Computed values

Mg2Ni3Ge (space group R-3m, No. 166) | r²SCAN | modulus of elasticity in shear 74 GPa | elastic modulus (E) 187 GPa
NbPt2 (space group Immm) | r2SCAN+rVV10 | ρ_calc 17.06 g/cm^3 | energy above the convex hull of competing phases -46 meV per atom | E_coh 7.11 eV atom⁻¹ | N(E_F) 0.52 per eV per atom